Calculated properties

Ca(BF4)3 (P63/m); r²SCAN; Ca 3d PDOS at EF (states/eV/Ca atom): 0.010; B 2p PDOS at EF (states/eV/B atom): 0.003; F 2p PDOS at EF (states/eV/F atom): 0.93
C12H12CoO6 (P2_1/c); r2SCAN+rVV10; elastic stiffness C44: 15.4 GPa; elastic stiffness C55: 24.0 GPa; elastic stiffness C66: 20.9 GPa; elastic stiffness C15: -46.6 GPa; elastic stiffness C25: -14.2 GPa; elastic stiffness C35: -12.4 GPa
NiRh2Pt6 (C2/m); r²SCAN; atomic volume: 14.7 Å³ per atom
TaNb6 (I4/mmm); r²SCAN; interband part of Im ε(ω) at a photon energy of 3 eV: 19; interband part of Im ε(ω) at a photon energy of 5 eV: 23
MgZrS3 (P2_1/m); r2SCAN shifted to the HSE06 gap; calculated onset energy in excess of the band gap Eg: 0.37 eV; direct optical absorption onset E_onset at 10 μm⁻¹: 2.77 eV; coefficient of direct absorption for 589 nm light: 0.32 per μm; theoretical maximum power conversion efficiency of a 0.5 μm thick solar cell from direct absorption: 15.5 %
CaPt2GaSn (P4/nmm); r²SCAN; interband part of Im ε(ω) at a photon energy of 3 eV: 6.4; interband part of Im ε(ω) at a photon energy of 5 eV: 6.2
La2CdO4 (C2/m); r²SCAN; electron effective mass along b: 0.67 m0; effective mass of electrons at an angle of 8° to [10−1]: 0.70 m0; effective mass of electrons at an angle of 12° to [101]: 0.82 m0
Mn2CoSi (I4/mmm); r²SCAN; real permittivity ε′ at 633 nm: 6.7; Im(ε) at 633 nm: 21
Cu3V(PO4)4 (Pm); r²SCAN; μ_0M_s: 0.087 T; DOS spin polarization at EF: -100 %
C22H28Cd3N2O14P2 (P-1); r2SCAN+rVV10; Pugh's ratio B/G: 2.25; P-wave velocity VP: 4.47 km/s; vt: 2.36 km/s; Debye-averaged speed of sound: 2.64 km/s; Debye temperature: 379 K; κ_min: 1.2 W m-1 K-1
TlCaLaCl6 (P-31c); r2SCAN shifted to the HSE06 gap+SOC; index of refraction at 589 nm for light polarized perpendicular to the c-axis: 1.76; refractive index at 589 nm for light polarized along c: 1.73
ZrV5P3 (P21/m); r²SCAN; atomic volume: 13.6 Å³ per atom
Zr4PdAg (P4/mmm); r²SCAN; first-neighbor distance r(Zr–Pd): 2.90 Å; first-neighbor distance r(Zr–Ag): 3.02 Å
TiWP2 (Imm2); r²SCAN; interband part of Im ε(ω) at a photon energy of 0.5 eV: 49; interband part of Im ε(ω) at a photon energy of 0.75 eV: 27; interband part of Im ε(ω) at a photon energy of 1 eV: 26; interband part of Im ε(ω) at a photon energy of 1.25 eV: 23; interband part of Im ε(ω) at a photon energy of 1.5 eV: 20; interband part of Im ε(ω) at a photon energy of 2 eV: 24
La2Ag4Ga3Al (P-4m2); r²SCAN; mean Bader charge on lanthanum atoms: 1.56 e; mean Bader charge on silver atoms: -0.92 e; mean Bader charge on gallium atoms: -0.14 e; mean Bader charge on aluminum atoms: 1.00 e
Sr2ScF7 (P21/c); r²SCAN; shear elastic modulus: 37.9 GPa; elastic modulus: 97.7 GPa; negative ratio of transverse to axial strain: 0.29; density: 4.31 g/cm3; incompressibility K: 76.0 GPa; A^U: 0.23
CsW2O6 (I4_1/amd); r2SCAN+U; W 5d PDOS at EF (states/eV/W atom): 0.16; O 2p PDOS at EF (states/eV/O atom): 0.035
tricopper silicide (Cu3Si) (Pmmm); r²SCAN; calculated energy gap: 0.00 eV
Nb2Ru3Pd3 (Pmmm); r²SCAN; reflectivity for light of wavelength 450 nm: 66 %; reflectivity for light of wavelength 550 nm: 64 %; reflectivity for light of wavelength 633 nm: 65 %; reflectivity for light of wavelength 650 nm: 66 %
Sr3CoPtO6 (C2/c); r2SCAN+U; 3d orbital population per Co atom (occupied states): 7.2; barycentre of the filled part of the Co 3d band referenced to the valence band edge Ev: -3.11 eV; 5d orbital population per Pt atom (occupied states): 7.6; barycentre of the filled part of the Pt 5d band referenced to the valence band edge Ev: -3.91 eV; 2p orbital population per O atom (occupied states): 5.2; barycentre of the filled part of the O 2p band referenced to the valence band edge Ev: -2.87 eV
Cr2Fe5 (I4/mmm); r²SCAN; ħω_p: 3.04 eV; root mean square (RMS) electron velocity on the Fermi surface: 2.75 ×10⁵ m/s; product of resistivity and mean free path: 18.2 ×10⁻¹⁶ Ω m²; min. plasma freq.: 0.63 eV; largest intraband plasma frequency: 3.70 eV; best-axis ρλ: 12.5 ×10⁻¹⁶ Ω m²
FeCo3 (P4/nmm); r²SCAN; magnetization M: 2.13 μB per atom
Ca10(AsO4)6S (P-3); r²SCAN; energy separation between the two highest valence bands: 0.00 eV
CoPt5 (P4/mmm); r²SCAN; calculated energy gap: 0.00 eV
Hf2NbIr (P4/mmm); r²SCAN; electronic DOS at the Fermi energy: 0.94 per eV per atom
GdAl (Pbcm); r²SCAN; atomic volume: 24.2 Å³ per atom
SrLaGe3 (Cmcm); r²SCAN; Sr 4d PDOS at EF (states/eV/Sr atom): 0.44; La 5d PDOS at EF (states/eV/La atom): 0.57; La 4f PDOS at EF (states/eV/La atom): 0.16; Ge 4s PDOS at EF (states/eV/Ge atom): 0.065; Ge 4p PDOS at EF (states/eV/Ge atom): 0.29
K3AgO2 (Pnnm); r²SCAN; first-neighbor distance r(Ag–O): 2.02 Å; first-neighbor distance r(K–O): 2.58 Å
LaCuAl (P21/c); r²SCAN; C_abs/V of a small sphere in water (400–700 nm): 18 μm²/μm³; C_abs/V of a small sphere in water (700–1350 nm): 5.7 μm²/μm³
La4NiRh (P21/m); r²SCAN; E_form: -0.38 eV/atom
Mg2Pd4Al3 (C2/m); r²SCAN; reflectivity for light of wavelength 450 nm: 45 %; reflectivity for light of wavelength 550 nm: 54 %; reflectivity for light of wavelength 633 nm: 72 %; reflectivity for light of wavelength 650 nm: 74 %
SrCuH3 (Cmc2_1); r²SCAN; E_form: -0.42 eV/atom